First-principles data

According to r2SCAN+rVV10, a C atom (in C6H14N; bonded to 3 H and C; one of 4 alike) of the adsorbed product of the step SiH3(NiPr2) → SiH3* + NiPr2* on W(110), with half a layer of O in threefold hollows (2×1) (coverage 0.88 per nm²) (remark: the product may have lower forms) has a bonded C–H distance of 1.09 Å, a C-C bond distance of 1.53 Å and a height along the surface normal, measured from the adsorbate-free slab's topmost heavy atom of 2.7 Å.
According to HSE06, Al on Zr's site next to F on O's site in monoclinic ZrO2 [P21/c] (charge +1, spin 1/2, on the O site with 3 Zr at a mean 2.09 Å, about C1 symmetry, nucleus: O with 3 Zr at 2.05 to 2.17 Å, 2.74 Å from the atom with the most spin) (remark: a lower, rearranged state exists) has a ¹⁷O A_iso of -6.92 MHz, a ¹⁷O dipolar hyperfine coupling T (A∥ = a_iso + 2T) of -8.06 MHz, a ¹⁷O quadrupolar coupling constant CQ of -0.53 MHz, a nuclear quadrupole coupling asymmetry η of 0.82, an atomic spin population (Voronoi partitioning) of 0.046 electrons and a s-projected spin magnetization within the atom's PAW sphere of 0.001 electrons.
At the rev-vdW-DF2 level, Ru(CH2CHCHCH2)(PhEt) adsorbed on Ru(10-15) precovered with 5.9 CO per nm² (1.69 nm² cell, PhEt: ethylbenzene) (remark: this method missed its lab check on clean surfaces; an adsorbed state may be short-lived) shows a binding energy to the surface (negative if bound) of -4.00 eV and a change in adsorption energy relative to the clean surface (positive = weaker binding) of 0.52 eV.
According to r2SCAN, Ge diffusion via vacancies in cubic rhodium aluminide (RhAl) [#221] (on Al's site, paired with a vacancy of Al) has a Bader charge on Ge at the saddle point of 0.38 e, a local magnetic moment on Ge in the transition state of 0 μB, a relaxation volume at the saddle point of 1.8 Å^3, a minimum Ge-Rh distance at the transition state of 2.53 Å and a minimum Ge-Al distance at the transition state of 2.99 Å.
According to PBEsol on rescaled r2SCAN geometries, a freestanding 1.74 nm thick membrane with (110) surface orientation, made of cubic tantalum monocarbide (TaC) [#225] (11 atomic layers, 300 K, current along [001]) (remark: not checked against measurements) has a width-normalized ballistic conductance of 17.6 G₀/nm, a ballistic Landauer conductance per cross-sectional area G/A of 0.789 ×10¹⁵ S/m², a ballistic conductance per unit area relative to bulk of 0.830 and a fraction of bulk conductivity at the same constant scattering time of 0.637.
According to DD-r2SCAN, Mn_Al in α-aluminium oxide (net spin 4 μB at charge 0 and 5 μB at charge -1) has an offset ΔQ of the potential energy curve minima for charge states 0 and -1 of 1.96 amu^½ Å and a maximum ionic displacement between the 0 and -1 charge states of 0.20 Å.
At the rev-vdW-DF2 level, a stack of 6 WS2 monolayers in AbA BcB CaC BcB CaC BcB order (sites lettered from the bottom, anions in capitals) (remark: not checked against measurements; this method probably binds layers somewhat too strongly) shows a binding energy per interface between layers of 22.58 meV/Å².
According to transition-state theory on HSE06-D3(BJ)//r2SCAN+rVV10 with a ωB97M-V cluster correction, the reaction N-SiH2(NH2)* + NH3 → N-SiH(NH2)2* + H2 (co-reactant's ligand exchange; following N-H* + SiH2(NEt2)2 → N-SiH2(NEt2)* + HNEt2 and then N-SiH2(NEt2)* + NH3 → N-SiH2(NH2)* + HNEt2; the grafted Si is bonded to one NH of the surface) on NH2/NH-terminated β-Si3N4(0001) (6.0 and 6.0 nm⁻², respectively) (1.50 nm² cell) (remark: r2SCAN+rVV10 missed its lab check on barriers) has a log10 of the rate constant (s⁻¹) for reaction from the adsorbed state at 300 °C of -2.5 and a log10 of the rate constant (s⁻¹) for reaction from the adsorbed state at 400 °C of -0.5.
At the r2SCAN+rVV10 on rev-vdW-DF2 geometries level, an ordered monolayer of the alkyne C10H18 (R-C≡CH → RCC* + ½ H2, R = octyl) on clean Pt(111) (remark: this kind of calculation missed its lab check) shows a surface density that minimises the energy per adsorbed molecule (3.75, 4.28 and 5 compared) of 3.75 molecules/nm².
According to r2SCAN-D4//ωB97X-D3(BJ), the gas-phase dissociation CoH(cod) → CoH + cod (cod: 1,5-cyclooctadiene) (remark: not checked against measurements; a ground state's spin is unsure) has a bond dissociation energy D_0 of 2.07 eV.
At the PBEsol ΔSCF on r2SCAN+rVV10 geometries level, a surface Hf atom (bonded to 4 O and 2 F, and to F of the adsorbate; 1.1 Å below the adsorbate-free surface's top heavy atom; one of 2 alike) beside reacted SiF4 (split into F3Si (on Hf and O) and F (on Hf)) on fluorinated monoclinic HfO2(001), with 7.6 bridging F per nm² (coverage 0.95 per nm²) (remark: its lab check passed, but had no case like this; one of several forms of this termination; the surface is metastable, as it has a lower form; other products may be lower; less sure for a transition metal in a compound) shows a ΔEB(Hf 4f7/2) relative to the substrate line of 0.27 eV.
According to RPBE//rev-vdW-DF2, Al(CH3)2Cl* → Al(CH3)Cl* + CH3* on Al-terminated RuAl(100) with 1.9 PF3 nm⁻² preadsorbed (1.07 nm² cell) (remark: an adsorbed state may be short-lived; the surface itself rearranges) has a forward activation barrier from the adsorbed reactant of 0.69 eV.
At the HSE06 ΔSCF on r2SCAN+rVV10 geometries level, an As atom (bonded to 3 H, and to Al of the surface) of intact adsorbed AsH3 on bare AlN(10-10) (coverage 1.08 per nm²) (remark: its lab check passed, but had no case like this; its calibration, in a metal, may not carry over; at best metastable, as a reacted form is lower) shows an EB(As 3d5/2) (adsorbate-free surface E_vac = 0, calibrated to one experimental line) of 48.53 eV.
According to PBEsol, O diffusion along the Σ5 (310)[001] symmetric tilt grain boundary in bcc Nb (remark: the same calculation in r2SCAN missed its lab check) has an activation enthalpy of diffusion in the [001] direction, including any defect formation enthalpy of 0.42 eV, an activation enthalpy of diffusion in the [1-30] direction, including any defect formation enthalpy of 0.42 eV, a minimum activation energy over directions, referenced to bulk diffusion of -0.66 eV and an effective boundary activation energy with segregation, Qgb + E_seg, minus the bulk activation energy (lowest-Q direction) of -0.87 eV.
At the r2SCAN+rVV10 level, a SnSe2-supported SnSSe layer (S-Sn-Se bottom to top) in AbC BcA registry (sites lettered from the bottom, anions in capitals, strained to a common lattice) (remark: not checked against measurements) shows an E − E(AbC AbC) of 16.48 meV per unit cell, a perpendicular distance between facing atomic planes of neighbouring layers of 3.166 Å, a potential step ΔV (upper minus lower vacuum) of 268.9 mV, a wavenumber of the rigid-layer shear mode of 13.6 1/cm, an ω_LBM (rigid layers) of 26.8 1/cm and an interlayer electron transfer (bottom to top) of 1.00 ×10¹² cm⁻².
At the HSE06 level, the (Zn_Ga + Fe_Ga) complex in wurtzite gallium(III) nitride [#186] (charge -1, spin 5/2, about Cs symmetry, nucleus: Ga with 4 N at 1.91 to 1.96 Å, 3.16 Å from the atom with the most spin, mean of 2 alike) (remark: the isotropic part lacks core polarization) shows a ⁶⁹Ga isotropic hyperfine coupling of 8.67 MHz and a b(⁶⁹Ga) (axial hf term, A∥ = a + 2b) of 1.32 MHz.